Computed values

HSE06 run on w-AlN, Ru-on-Al substitution (RuAl), charge -2, spin 3/2, about C3v symmetry, nucleus: Al with 4 N at 1.81 to 1.92 Å, 3.1 Å from the atom with the most spin, mean of 6 alike (remark: the isotropic part lacks core polarization) finished: smallest-magnitude principal value of the ²⁷Al hyperfine tensor = 0.32 MHz, intermediate-magnitude principal value of the ²⁷Al hyperfine tensor = -1.25 MHz, ²⁷Al principal hyperfine constant Aii (largest in magnitude) = -1.62 MHz
HSE06 run on sapphire (Al2O3), Hf-Hf pair (HfAl–HfAl), charge 0, spin 1, about Ci symmetry, nucleus: Al with 6 O at 1.84 to 1.99 Å, 3.27 Å from the atom with the most spin, mean of 2 alike (remark: the ground state is unsure; the isotropic part lacks core polarization) finished: smallest-magnitude principal value of the ²⁷Al hyperfine tensor = 12.4 MHz, intermediate-magnitude principal value of the ²⁷Al hyperfine tensor = 12.6 MHz, ²⁷Al principal hyperfine constant Aii (largest in magnitude) = 13.9 MHz